First-principles data

formula  symmetry  case  theory  remark  electron-wind coefficient K, the wind's effective charge times the resistivity (negative if pushed along the electron flow) (current along the jump) [μΩ cm]
Ru  P6<sub>3</sub>/mmc, #194  exchange of a solute Nb atom with a neighboring Ru vacancy, 2.7 Å hop along (1, 1, 0) in fractional coordinates  r2SCAN + a wind-force scattering model  this method missed its lab check; its sign is often wrong in transition metals  108